First-principles data

We ran r2SCAN+rVV10//rev-vdW-DF2 on atomic O adlayer on Ru(0001) (1.02 nm² cell) and found that its average formation energy per adsorbed species at 1.0 per square nanometre, relative to O$_{2}$ in the gas phase is -3.20 eV, its average formation energy per adsorbed species at 3.9 per square nanometre, relative to O$_{2}$ in the gas phase is -3.17 eV, its average formation energy per adsorbed species at 5.9 per square nanometre, relative to O$_{2}$ in the gas phase is -2.97 eV, its average formation energy per adsorbed species at 7.9 per square nanometre, relative to O$_{2}$ in the gas phase is -2.85 eV, its average formation energy per adsorbed species at 9.8 per square nanometre, relative to O$_{2}$ in the gas phase is -2.72 eV and its average formation energy per adsorbed species at 11.8 per square nanometre, relative to O$_{2}$ in the gas phase is -2.62 eV.

When an adlayer of atomic Rh on Rh(211) (1.07 nm² cell) is calculated with r2SCAN+rVV10//rev-vdW-DF2 (remark: not checked against measurements; the slab's lower magnetic state isn't used), the adsorbate formation energy averaged over the layer, 0.9 nm⁻², taking Rh(s) as the zero of energy for Rh is 0.39 eV, the adsorbate formation energy averaged over the layer, 5.6 nm⁻², taking Rh(s) as the zero of energy for Rh is 0.02 eV, the adsorbate formation energy averaged over the layer, 11.2 nm⁻², taking Rh(s) as the zero of energy for Rh is 0.02 eV and the adsorbate formation energy averaged over the layer, 16.9 nm⁻², taking Rh(s) as the zero of energy for Rh is 0.02 eV.

We ran RPBE//rev-vdW-DF2 on Co/Si-terminated CoSi$_{2}$(110) with an adlayer of N atoms (1.21 nm² cell) (remark: not checked against measurements) and found that its average formation energy per adsorbed species at 0.8 per square nanometre, relative to N$_{2}$ in the gas phase is 0.13 eV.

We ran optB88-vdW//rev-vdW-DF2 on SiF-covered Co/Si-terminated CoSi(100) (1.17 nm² cell) (remark: not checked against measurements) and found that its E$_{f}$/adsorbate (mean) at 11.9 per nm², gas references HF, SiH$_{4}$ and H$_{2}$ is -1.55 eV, its E$_{f}$/adsorbate (mean) at 12.8 per nm², gas references HF, SiH$_{4}$ and H$_{2}$ is -1.45 eV and its E$_{f}$/adsorbate (mean) at 15.4 per nm², gas references HF, SiH$_{4}$ and H$_{2}$ is -1.16 eV.

We ran optB88-vdW//rev-vdW-DF2 on the CH(ads) layer on hex-MoSi$_{2}$(10$\bar{1}$1) (Si-term.) (1.07 nm² cell) (remark: not checked against measurements; the surface itself rearranges) and found that its E$_{f}$ per adsorbate at 7.5 nm⁻² (average, referenced to CH$_{4}$(g) and H$_{2}$(g)) is 1.14 eV, its E$_{f}$ per adsorbate at 9.4 nm⁻² (average, referenced to CH$_{4}$(g) and H$_{2}$(g)) is 1.25 eV, its E$_{f}$ per adsorbate at 12.2 nm⁻² (average, referenced to CH$_{4}$(g) and H$_{2}$(g)) is 1.43 eV and its E$_{f}$ per adsorbate at 13.1 nm⁻² (average, referenced to CH$_{4}$(g) and H$_{2}$(g)) is 1.50 eV.

When pentane-2,4-dionate on the Mo(110) surface (1.75 nm² cell, acac: acetylacetonate) is calculated with optB88-vdW//rev-vdW-DF2 (remark: not checked against measurements; a forced packing, past saturation), the E$_{f}$/adsorbate (mean) at 3.4 per nm², gas references CH$_{4}$, H$_{2}$O and H$_{2}$ is 2.78 eV, the E$_{f}$/adsorbate (mean) at 4.0 per nm², gas references CH$_{4}$, H$_{2}$O and H$_{2}$ is 3.25 eV and the E$_{f}$/adsorbate (mean) at 4.6 per nm², gas references CH$_{4}$, H$_{2}$O and H$_{2}$ is 3.77 eV.

When Br-adatom-covered TiSi(210) (Si-terminated, axes b < c < a) (0.97 nm² cell) is calculated with rev-vdW-DF2 (remark: not checked against measurements), the average formation energy per adsorbed species at 9.2 per square nanometre, relative to Br$_{2}$ in the gas phase is -1.51 eV and the average formation energy per adsorbed species at 10.3 per square nanometre, relative to Br$_{2}$ in the gas phase is -1.30 eV.

We ran rev-vdW-DF2 on NH$_{2}$(ads) on θ-phase CuAl$_{2}$(001), Al termination (1.46 nm² cell) (remark: not checked against measurements; the surface itself rearranges; may be far too high, as forms that rebuild the surface were set aside) and found that its E$_{f}$ per adsorbate at 13.0 nm⁻² (average, referenced to NH$_{3}$(g) and H$_{2}$(g)) is -0.73 eV.

We ran rev-vdW-DF2 on an adlayer of atomic N on Al-terminated D023-ZrAl3(110) (1.47 nm² cell) (remark: not checked against measurements; the surface itself rearranges; may be far too high, as forms that rebuild the surface were set aside) and found that its average formation energy per adsorbed species at 8.2 per square nanometre, relative to N$_{2}$ in the gas phase is -1.31 eV and its average formation energy per adsorbed species at 10.2 per square nanometre, relative to N$_{2}$ in the gas phase is -1.29 eV.

When atomic C adlayer on Ir(211) (1.09 nm² cell) is calculated with r2SCAN+rVV10//rev-vdW-DF2 (remark: the surface itself rearranges; lies above a mixture of thinner and denser layers in rev-vdW-DF2), the E$_{f}$ per adsorbate at 9.1 nm⁻² (average, referenced to CH$_{4}$(g) and H$_{2}$(g)) is 1.92 eV.

When CHC-covered Si/Ti-terminated C54-TiSi$_{2}$(131) (a < b < c setting) (1.11 nm² cell) is calculated with optB88-vdW//rev-vdW-DF2 (remark: not checked against measurements; the surface itself rearranges), the E$_{f}$ per adsorbate at 6.3 nm⁻² (average, referenced to CH$_{4}$(g) and H$_{2}$(g)) is 2.99 eV, the E$_{f}$ per adsorbate at 8.1 nm⁻² (average, referenced to CH$_{4}$(g) and H$_{2}$(g)) is 3.20 eV and the E$_{f}$ per adsorbate at 9.0 nm⁻² (average, referenced to CH$_{4}$(g) and H$_{2}$(g)) is 3.34 eV.

We ran r2SCAN+rVV10//rev-vdW-DF2 on SiCl-covered Ni/Si-terminated NiSi(111) (1.16 nm² cell) (remark: not checked against measurements; the surface itself rearranges; at best metastable in rev-vdW-DF2) and found that its E$_{f}$/adsorbate (mean) at 11.2 per nm², gas references SiH$_{4}$, HCl and H$_{2}$ is -0.76 eV.

We ran RPBE//rev-vdW-DF2 on atomic nitrogen adsorbed as a layer on Al-terminated Al$_{3}$Ti(110) (1.4 nm² cell) (remark: not checked against measurements) and found that its average formation energy per adsorbed species at 0.7 per square nanometre, relative to N$_{2}$ in the gas phase is -0.84 eV.

We ran optB88-vdW//rev-vdW-DF2 on Si/Ti-terminated Ti$_{5}$Si$_{3}$(0001) with an adlayer of H atoms (1.44 nm² cell) (remark: not checked against measurements) and found that its average formation energy per adsorbed species at 2.1 per square nanometre, relative to H$_{2}$ in the gas phase is -1.33 eV and its average formation energy per adsorbed species at 4.2 per square nanometre, relative to H$_{2}$ in the gas phase is -0.94 eV.

When a SiCl overlayer on the Si-terminated (011) face of IrSi (b < a < c axis setting) (1.57 nm² cell) is calculated with optB88-vdW//rev-vdW-DF2 (remark: not checked against measurements; at best metastable in rev-vdW-DF2), the E$_{f}$/adsorbate (mean) at 8.9 per nm², gas references SiH$_{4}$, HCl and H$_{2}$ is -1.51 eV.

When an adlayer of OH on Sc/Si-terminated ScSi(010) (axes c < a < b) (1.16 nm² cell) is calculated with optB88-vdW//rev-vdW-DF2 (remark: not checked against measurements; the surface itself rearranges), the E$_{f}$ per adsorbate at 6.9 nm⁻² (average, referenced to H$_{2}$O(g) and H$_{2}$(g)) is -1.77 eV, the E$_{f}$ per adsorbate at 8.6 nm⁻² (average, referenced to H$_{2}$O(g) and H$_{2}$(g)) is -1.75 eV, the E$_{f}$ per adsorbate at 10.3 nm⁻² (average, referenced to H$_{2}$O(g) and H$_{2}$(g)) is -1.72 eV, the E$_{f}$ per adsorbate at 12.0 nm⁻² (average, referenced to H$_{2}$O(g) and H$_{2}$(g)) is -1.65 eV and the E$_{f}$ per adsorbate at 13.8 nm⁻² (average, referenced to H$_{2}$O(g) and H$_{2}$(g)) is -1.60 eV.

When an adlayer of TaCp on Al-terminated Al3Ta(110) (1.86 nm² cell) is calculated with rev-vdW-DF2 (remark: not checked against measurements; at best metastable in rev-vdW-DF2; a forced packing, past saturation), the average formation energy per adsorbed species at 4.8 per square nanometre, referred to solid tantalum and the gases CH$_{4}$ and H$_{2}$ is 5.82 eV.

When an N,N'-dimethylacetamidinate (Me-amd) adlayer on Al/Ni-terminated NiAl(110) (1.64 nm² cell, Me-amd: N,N'-dimethylacetamidinate) is calculated with optB88-vdW//rev-vdW-DF2 (remark: not checked against measurements), the E$_{f}$/adsorbate (mean) at 0.6 per nm², gas references CH$_{4}$, NH$_{3}$ and H$_{2}$ is 2.96 eV, the E$_{f}$/adsorbate (mean) at 1.2 per nm², gas references CH$_{4}$, NH$_{3}$ and H$_{2}$ is 2.95 eV, the E$_{f}$/adsorbate (mean) at 1.8 per nm², gas references CH$_{4}$, NH$_{3}$ and H$_{2}$ is 2.96 eV, the E$_{f}$/adsorbate (mean) at 2.4 per nm², gas references CH$_{4}$, NH$_{3}$ and H$_{2}$ is 2.95 eV, the E$_{f}$/adsorbate (mean) at 3.0 per nm², gas references CH$_{4}$, NH$_{3}$ and H$_{2}$ is 3.02 eV and the E$_{f}$/adsorbate (mean) at 3.7 per nm², gas references CH$_{4}$, NH$_{3}$ and H$_{2}$ is 3.15 eV.

We ran optB88-vdW//rev-vdW-DF2 on atomic fluorine adsorbed as a layer on Si-terminated NbSi$_{2}$(10$\bar{1}$2) (1.53 nm² cell) (remark: not checked against measurements; the surface itself rearranges; may be far too high, as forms that rebuild the surface were set aside) and found that its average formation energy per adsorbed species at 16.3 per square nanometre, relative to F$_{2}$ in the gas phase is -3.97 eV, its average formation energy per adsorbed species at 17.6 per square nanometre, relative to F$_{2}$ in the gas phase is -3.96 eV and its average formation energy per adsorbed species at 19.6 per square nanometre, relative to F$_{2}$ in the gas phase is -3.88 eV.

We ran RPBE//rev-vdW-DF2 on an adlayer of TiCp on Al-terminated γ-TiAl(110) (1.37 nm² cell) (remark: not checked against measurements) and found that its average formation energy per adsorbed species at 0.7 per square nanometre, referred to solid titanium and the gases CH$_{4}$ and H$_{2}$ is 4.85 eV, its average formation energy per adsorbed species at 2.2 per square nanometre, referred to solid titanium and the gases CH$_{4}$ and H$_{2}$ is 4.98 eV, its average formation energy per adsorbed species at 2.9 per square nanometre, referred to solid titanium and the gases CH$_{4}$ and H$_{2}$ is 5.05 eV, its average formation energy per adsorbed species at 3.7 per square nanometre, referred to solid titanium and the gases CH$_{4}$ and H$_{2}$ is 5.64 eV and its average formation energy per adsorbed species at 4.4 per square nanometre, referred to solid titanium and the gases CH$_{4}$ and H$_{2}$ is 6.09 eV.

We ran rev-vdW-DF2 on atomic chlorine adsorbed as a layer on Si-terminated TaSi$_{2}$(10$\bar{1}$2) (1.53 nm² cell) (remark: not checked against measurements; the surface itself rearranges; at best metastable in rev-vdW-DF2) and found that its average formation energy per adsorbed species at 9.2 per square nanometre, relative to Cl$_{2}$ in the gas phase is -1.92 eV.

When a CH overlayer on the Si-terminated (011) face of PtSi (b < a < c axis setting) (1.58 nm² cell) is calculated with optB88-vdW//rev-vdW-DF2 (remark: not checked against measurements; the surface itself rearranges), the E$_{f}$ per adsorbate at 7.6 nm⁻² (average, referenced to CH$_{4}$(g) and H$_{2}$(g)) is 1.77 eV, the E$_{f}$ per adsorbate at 8.2 nm⁻² (average, referenced to CH$_{4}$(g) and H$_{2}$(g)) is 1.83 eV and the E$_{f}$ per adsorbate at 10.1 nm⁻² (average, referenced to CH$_{4}$(g) and H$_{2}$(g)) is 1.93 eV.

When an N,N'-dimethylacetamidinate (Me-amd) adlayer on Al/Co-terminated CoAl(110) (1.6 nm² cell, Me-amd: N,N'-dimethylacetamidinate) is calculated with optB88-vdW//rev-vdW-DF2 (remark: not checked against measurements; the surface itself rearranges; a forced packing, past saturation; the program warned about an electronic state), the E$_{f}$/adsorbate (mean) at 4.4 per nm², gas references CH$_{4}$, NH$_{3}$ and H$_{2}$ is 3.74 eV.

We ran RPBE//rev-vdW-DF2 on a MeCp overlayer on Pt(111) (1.29 nm² cell) (remark: not checked against measurements) and found that its E$_{f}$ per adsorbate at 0.8 nm⁻² (average, referenced to CH$_{4}$(g) and H$_{2}$(g)) is 6.72 eV, its E$_{f}$ per adsorbate at 1.6 nm⁻² (average, referenced to CH$_{4}$(g) and H$_{2}$(g)) is 6.91 eV, its E$_{f}$ per adsorbate at 2.3 nm⁻² (average, referenced to CH$_{4}$(g) and H$_{2}$(g)) is 7.07 eV and its E$_{f}$ per adsorbate at 3.1 nm⁻² (average, referenced to CH$_{4}$(g) and H$_{2}$(g)) is 7.58 eV.